{"formula": "monoclinic Li2HgZnGa2S6", "sg": "C2, #5", "xc": "derived from HSE06, and from the study of doping limits (r2SCAN, against HSE06's band edges)", "separation of the n-type and p-type Fermi-level pinning energies [eV]": 0.91}
{"formula": "Cu2SiTe2Se", "sg": "Cmc21", "xc": "derived from HSE06, and from the study of doping limits (r2SCAN, against HSE06's band edges)", "separation of the n-type and p-type Fermi-level pinning energies [eV]": 1.07}
{"formula": "ZnAl2Te2Se2", "sg": "C2", "xc": "derived from HSE06, and from the study of doping limits (r2SCAN+rVV10, against HSE06's band edges)", "separation of the n-type and p-type Fermi-level pinning energies [eV]": 1.31}
{"formula": "NaMg2GaTe4", "sg": "Pmn21", "xc": "derived from HSE06, and from the study of doping limits (r2SCAN+rVV10, against HSE06's band edges)", "separation of the n-type and p-type Fermi-level pinning energies [eV]": 0.84}
{"formula": "Li3Ga3N4", "sg": "I-42m", "xc": "derived from HSE06, and from the study of doping limits (r2SCAN, against HSE06's band edges)", "separation of the n-type and p-type Fermi-level pinning energies [eV]": -0.48}
{"formula": "Rb3Ta3W13S32", "sg": "P-6m2", "xc": "derived from HSE06, and from the study of doping limits (r2SCAN+rVV10, against HSE06's band edges)", "separation of the n-type and p-type Fermi-level pinning energies [eV]": 0.47}
{"formula": "tetragonal Zn4PSeSCl", "sg": "I-4, #82", "xc": "derived from HSE06, and from the study of doping limits (r2SCAN, against HSE06's band edges)", "separation of the n-type and p-type Fermi-level pinning energies [eV]": 0.53}
{"formula": "monoclinic Na2Sc2SnS6 (sodium scandium tin sulfide)", "sg": "C2/m, #12", "xc": "derived from HSE06, and from the study of doping limits (r2SCAN, against HSE06's band edges)", "separation of the n-type and p-type Fermi-level pinning energies [eV]": 0.59}
{"formula": "hexagonal diamond Si", "sg": "P63/mmc, #194", "xc": "derived from HSE06, and from the study of doping limits (r2SCAN, against HSE06's band edges)", "separation of the n-type and p-type Fermi-level pinning energies [eV]": 3.65}
{"formula": "orthorhombic KSrSiTe3", "sg": "Cmcm, #63", "xc": "derived from HSE06, and from the study of doping limits (r2SCAN, against HSE06's band edges)", "separation of the n-type and p-type Fermi-level pinning energies [eV]": 0.68}
{"formula": "triclinic Cu2Ga2Al4TeS9", "sg": "P1, #1", "xc": "derived from HSE06, and from the study of doping limits (r2SCAN, against HSE06's band edges)", "separation of the n-type and p-type Fermi-level pinning energies [eV]": 0.67}
{"formula": "Cd3TeSe2", "sg": "Fdd2", "xc": "derived from HSE06, and from the study of doping limits (r2SCAN+rVV10, against HSE06's band edges)", "separation of the n-type and p-type Fermi-level pinning energies [eV]": 2.21}
{"formula": "LiAlGe2P4", "sg": "I-4", "xc": "derived from HSE06, and from the study of doping limits (r2SCAN, against HSE06's band edges)", "separation of the n-type and p-type Fermi-level pinning energies [eV]": 0.65}
{"formula": "trigonal AgMg4GaS6 (silver magnesium gallium sulfide)", "sg": "P3, #143", "xc": "derived from HSE06, and from the study of doping limits (r2SCAN, against HSE06's band edges)", "separation of the n-type and p-type Fermi-level pinning energies [eV]": 1.54}
{"formula": "monoclinic AgHgVO4 (silver mercury vanadium oxide)", "sg": "C2/c, #15", "xc": "derived from HSE06, and from the study of doping limits (r2SCAN, against HSE06's band edges)", "separation of the n-type and p-type Fermi-level pinning energies [eV]": 0.62}
{"formula": "triclinic Li2MgSiTe2Se2", "sg": "P1, #1", "xc": "derived from HSE06, and from the study of doping limits (r2SCAN+rVV10, against HSE06's band edges)", "separation of the n-type and p-type Fermi-level pinning energies [eV]": 0.76}